DFT results

r²SCAN+rVV10//rev-vdW-DF2 predicts that the reaction Ti(CH3CH(CH3)OH)(NH2)* → Ti(NH2)* + CH3CH(CH3)OH* on N/Ti-terminated TiN(100) (remark: this method puts whole depositions too far uphill) has a reaction energy relative to isolated adsorbed species, without coadsorbate interactions of 0.26 eV. transition-state theory on RPBE with r²SCAN+rVV10's prefactor gives a single Ta atom adsorbed on Mo(211) (remark: the same calculation in r2SCAN+rVV10 missed its lab check on barriers; the prefactor is assumed, and may be tenfold off) a surface exchange rate per path for the adatom at 25 °C of 2.7e-08 s⁻¹, a surface exchange rate per path for the adatom at 100 °C of 0.00027 s⁻¹, a surface exchange rate per path for the adatom at 250 °C of 9.3 s⁻¹ and a surface exchange rate per path for the adatom at 400 °C of 3100 s⁻¹. HSE06 + transition-state theory with a kT/h prefactor gives an O vacancy near the interface of Al2SiO5 on GaN(0001) (5.0 Å into the amorphous Al2SiO5 from interface 1, the Ga face, (0001), of GaN against Al2SiO5, total charge 0, reaction: the O vacancy + H2 → 2 H on its cations) (remark: one path at one site in one model; may include a change elsewhere in the stack; not checked against measurements) a log10 of the zero-point-energy-corrected forward reaction frequency in Hz (s⁻¹) at 125 °C of -10.0, a log10 of the zero-point-energy-corrected forward reaction frequency in Hz (s⁻¹) at 400 °C of -0.4, a log10 k_r (s⁻¹, ZPE-corrected, T = 125 °C) of -16.8 and a log10 k_r (s⁻¹, ZPE-corrected, T = 400 °C) of -4.4. ωB97X-D3(BJ) gives the reactant complex of the gas-phase protolysis BCl2NH2 + NH3 → BCl(NH2)2 + HCl (singlet) a H–Cl distance (bond formed in the reaction) of 2.87 angstrom and a Mayer bond order (MBO) of the H–Cl bond created during the reaction of 0.00. r²SCAN with HSE06 band edges gives indium substituting for hafnium in tetragonal hafnium dioxide (in the growth that favours it most, with chemical potentials relative to the elements of -2.98 eV for In and -9.07 eV for Hf) (remark: not checked against measurements) an energy of formation for net charge +1 with the electron chemical potential at the VBM of 0.24 eV and an energy of formation for net charge 0 with the electron chemical potential at the VBM of 2.14 eV. r²SCAN with half a core hole gives an O atom (neighbours Ga at 1.84 Å (which has 4 O), In at 2.08 Å (5 O), In at 2.18 Å (5 O)) in a-InGaZnO4 at a low density of 5.24 g/cm³ (defect-free, quenched sample 6, 1 eV broadening, energy scale calibrated to ZnO's measured peak) (remark: such values missed their lab check; a learned potential made the glass) an E_onset (O K-edge, σ = 0.25 Mb) of 531.91 eV, a centroid energy of the O K-edge absorption spectrum between 528 and 548 eV of 538.52 eV, a position of the 1st of 2 absorption peaks at the O K edge of 533.8 eV and an O K-edge NEXAFS peak energy (2nd peak out of 2) of 536.8 eV. PBEsol on HSE06 geometries predicts that chlorine substituting for oxygen neighboring strontium substituting for zirconium in baddeleyite (zirconium oxide) (charge -2, spin 1/2, on the O site with 3 Zr at a mean 2.09 Å, about C1 symmetry, nucleus: Zr with 6 O at 2.03 to 2.30 Å and 1 Cl at 2.49 Å, with the most spin) (remark: hardly checked against measurements for such a metal; the orbital term is left out, and may be large; the isotropic part lacks core polarization) has a ⁹¹Zr dipolar hyperfine term T (A∥ = a_iso + 2T) of 8.64 MHz. RPBE gives a single Al adatom at a close-packed step of Pt(100) a total-energy difference, adatom at the base of the step minus adatom on the terrace of -0.151 eV. LAK ΔSCF on r²SCAN geometries predicts that an O atom (neighbours Ga at 1.78 Å (which has 4 O), Zn at 1.88 Å (4 O), Zn at 1.97 Å (4 O)) in amorphous indium gallium zinc oxide with an atomic ratio of In:Ga:Zn = 2:1:3 (defect-free, quenched sample 7) (remark: not checked against measurements; a learned potential made the glass) has an O 1s core-level binding energy shift relative to the O average in the defect-free film of -0.23 eV. DD-r²SCAN gives substitutional carbon neighboring substitutional carbon in silicon (net spin 1 μB at charge -1 and 0 μB at charge -2) (remark: the pair isn't bound at some charges) a total mass-weighted distortion ΔQ (-1/-2) of 0.88 amu^½ Å and a largest atomic displacement between the -1 and -2 charge states of 0.11 angstrom. r²SCAN+rVV10 predicts that polar orthorhombic (Pca2_1) Hf0.5Zr0.5O2, Gd on 6.25% of cation sites, Si on 3.12% of cation sites, compensating O vacancies on 1.56% of O sites (stress-free, one quasi-random Zr15Hf14Gd2SiO63 cell) (remark: not checked against measurements) has an isotropic aggregate bulk modulus, (K_V + K_R)/2 of 205 GPa and a G_H of 94 GPa. TASK on r²SCAN geometries gives InGaZnO4 (R3m) with P on 11.1% of the Ga sites (1.4×10²¹ cm⁻³) (crystal with Ga and Zn in separate layers, periodic array of neutral dopants, at the undoped r2SCAN lattice, site symmetry m, no spin-orbit coupling) (remark: not checked against measurements; another form is close in energy, and other methods may prefer it) a Fermi level position above the CBM (pristine host, same electron density, compensating jellium) of 1.814 eV.